B3LYP-D4/C-PCM with 12 explicit outer waters predicts that the [Fe(C₅H₇O₂)(H₂O)₄]2+ cation in aqueous media (octahedral, sextet, ligand bound by 2 carbonyl O; ligand, in any protonation state: acetylacetonate) has a mean bond length from Fe to the ligand's carbonyl O of 1.995 Å, a mean bond length from Fe to water of 2.056 Å, a number of hydrogen bonds donated to the outer waters of 8 and a number of hydrogen bonds accepted from the outer waters of 3.
B3LYP-D4/C-PCM with 12 explicit outer waters predicts that the [Fe(C₄H₅NO₂)(OH)(H₂O)₄]2+ cation in aqueous media (octahedral, sextet, ligand bound by 1 carbonyl O, protonated at amide N; ligand, in any protonation state: succinimidate) has a mean bond length from Fe to the ligand's carbonyl O of 2.166 Å, a mean bond length from Fe to hydroxide of 1.866 Å, a mean bond length from Fe to water of 2.081 Å, a number of hydrogen bonds donated to the outer waters of 9 and a number of hydrogen bonds accepted from the outer waters of 4.